Simulation summary

Formula, System, Functional, Remark, Specific surface energy (mean of both faces) [J/m2], Energy measured from that of the bulk P21/c monoclinic structure [meV per cation], "Bulk energy difference ΔE, parent phase minus monoclinic (P21/c) phase [meV per cation]", Size of the vacuum-level shift from one face to the other [eV]
vacuum-separated HfO₂ (010) slab containing 4 cation planes and constructed from the nonpolar orthorhombic structure (space group Pbcn), "indices based on a 4.9 × 5.7 × 5.2 Å unit cell, bare surfaces", HSE06 on r2SCAN+rVV10 geometries, not checked against measurements, 1.41, 626.8, 65.5, 0.00